Formula	Case	Method	Ionization potential [eV]
defect wurtzite HC<sub>2</sub>N<sub>3</sub> (110)	11.6-Å-thick slab	r²SCAN	6.8